Computed values

Formula & Space group & Functional & Lowest optical phonon at the zone centre (negative if imaginary) [cm⁻¹] \\
\hline
hexagonal GeLaSi & P6/mmm & MACE-MPA-0 (machine-learned potential) & 33.78 \\
monoclinic Au$_5$Sn & C2 & r2SCAN & 34.81 \\